Benchmark for LiInTe2 (I-42d)

Density
- calculated, HSE06+D3: 5.08 g/cm³
- experiment: 4.87 g/cm³ (tetragonal)

Band gap
- calculated, HSE06+D3: 2.47 eV
- calculated, QSGW with the vertex: 2.99 eV
- experiment: 1.46 eV (chalcopyrite)